C<sub>2</sub>N<sub>2</sub>O<sub>6</sub>S<sub>2</sub> (space group C2/c, #15), at 1.5 GPa | HISS | computed VBM–CBM gap: 6.0 eV